Simulation summary

According to r²SCAN+rVV10, silicon monoselenide [Cmc2_1] has an rms vibrational amplitude of Si in the a direction at 298 K of 0.093 Å, a root mean square displacement (RMSD) of Si along the crystallographic b axis at 298 K of 0.138 Å, an rms thermal displacement of Si atoms parallel to c at 298 K of 0.104 Å, an rms vibrational amplitude of Se in the a direction at 298 K of 0.091 Å, a root mean square displacement (RMSD) of Se along the crystallographic b axis at 298 K of 0.138 Å and an rms thermal displacement of Se atoms parallel to c at 298 K of 0.165 Å.
According to r2SCAN meta-GGA, Al2BiS4 [P4/nnc] has a Froehlich coupling parameter of the electron polaron of 2.68, an electron polaron stabilization energy of 85 meV, a hole polaron coupling constant (Froehlich alpha) of 2.39, a polaron binding energy for holes of 75 meV, a polaron mass for holes of 1.9 m_0 and an effective LO phonon energy ħω_LO of 31 meV.
At the HSE06 + SOC level, 6R-calcium disilicide [R-3m] shows a ni at 300 K of 8.9e+20 cm^-3, a ni at 600 K of 9e+20 cm^-3 and a ni at 900 K of 9.2e+20 cm^-3.
According to r2SCAN meta-GGA, Na2O7P2Pd [C2/c] (at 300 K) has a phonon frequency below which 50% of the heat is carried of 45 cm^-1 and a phonon frequency below which 90% of the heat is carried of 191 cm^-1.
At the r2SCAN meta-GGA level, CdMg3S4 [P-43m] (remark: signs depend on the cell's orientation) shows an ionic contribution to the clamped EO tensor element r41 of 0.03 pm/V.
At the r²SCAN+rVV10 and r²SCAN level, Ag2CaSe4Sn [I222] shows a Froehlich coupling parameter of the electron polaron of 1.08, an electron polaron stabilization energy of 19 meV, an electron polaron mass of 0.35 m_0, a hole polaron coupling constant (Froehlich alpha) of 1.21, a polaron binding energy for holes of 21 meV and a polaron mass for holes of 0.45 m_0.
At the r2SCAN meta-GGA level, GeNaO4Sm [Pnma] (at 600 K) shows a median phonon MFP for thermal transport of 11 nm, a median group velocity of heat-carrying phonons of 2.6 km s⁻¹ and a median lifetime of the phonons responsible for heat conduction of 4.5 ps.
At the r2SCAN meta-GGA level, calcium zirconium trioxide [Cmcm] (at 600 K) shows a lattice thermal conductivity along the a axis within a single 100 nm grain of 5.2 W m-1 K-1, an intragranular κ_lat along the b axis (grain size 100 nm) of 1.7 W m-1 K-1 and a c-axis κph within one 100 nm crystallite of 2.8 W m-1 K-1.
According to r2SCAN meta-GGA, Cs2LiAsO4 [Cmc21] has a phonon contribution to the Helmholtz free energy (T = 50 K) of 57 meV/atom, a phonon contribution to the Helmholtz free energy (T = 100 K) of 53 meV/atom, a phonon contribution to the Helmholtz free energy (T = 200 K) of 35 meV/atom, a phonon contribution to the Helmholtz free energy (T = 298 K) of 10 meV/atom, a phonon contribution to the Helmholtz free energy (T = 600 K) of -105 meV/atom and a phonon contribution to the Helmholtz free energy (T = 1000 K) of -314 meV/atom.
According to r2SCAN meta-GGA, SrCu3Ti4O12 [Im-3] has a strontium phonon band centre of 171 cm^-1, a copper phonon band centre of 203 cm^-1, a titanium phonon band centre of 273 cm^-1 and an oxygen phonon band centre of 429 cm^-1.
At the r²SCAN+rVV10 level, Sb2Se5Sn2 [P-3m1] shows a cell volume per atom of 27.0 Å³/atom.
At the r2SCAN meta-GGA level, quartz-type boron orthophosphate [P3_121] (at 300 K) shows a lattice component of thermal conductivity (κl) of 14 W m-1 K-1, a lattice thermal conductivity κ_pure of isotopically pure material of 14 W m-1 K-1, a phonon thermal conductivity κph in grains of size 100 nm of 9.4 W m-1 K-1, a lattice component of thermal diffusivity of 6.3 mm²/s, a constant-volume heat capacity of 2.28 MJ/(m³ K) and a specific-heat-weighted anharmonic phonon linewidth in percent of frequency of 1.1.
At the r2SCAN meta-GGA level, AlB2-type zirconium boride shows a phonon contribution to the Helmholtz free energy (T = 50 K) of 90 meV/atom, a phonon contribution to the Helmholtz free energy (T = 100 K) of 90 meV/atom, a phonon contribution to the Helmholtz free energy (T = 200 K) of 86 meV/atom, a phonon contribution to the Helmholtz free energy (T = 298 K) of 76 meV/atom, a phonon contribution to the Helmholtz free energy (T = 600 K) of 16 meV/atom and a phonon contribution to the Helmholtz free energy (T = 1000 K) of -116 meV/atom.
According to r2SCAN meta-GGA, Ba3ErO9Ru2 [P6_3/mmc] has a max. phonon frequency of 797 cm^-1, a ⟨ωph⟩ of 295 cm^-1, a first-moment Debye temperature of 566 K, a largest phonon band gap of 56 cm^-1, an E_ZPE of 54.9 meV/atom and a cV(298 K) of 0.331 kJ/(kg K).
According to r2SCAN meta-GGA, ClCuHgSe [Pbam] has an ion-clamped dielectric constant of 7.07, an ionic part of the relative permittivity of 6.37, a refraction index of 2.66, a Δn of 0.337, a R (below Eg) of 0.206 and an electronic part of the polarisability (αel) of 15.4 Å³ per formula unit.
At the r2SCAN meta-GGA level, Ba2AlH7 [C2/c] shows a highest polar longitudinal optical phonon frequency of 1552 cm^-1.